Simulation summary

K10LaSi3O15N in R3 by r2SCAN → E_form -2.2 eV atom⁻¹
Sn2MgBaSe6 in P2_12_12_1 by r2SCAN+rVV10 → atomic volume 28 A^3/atom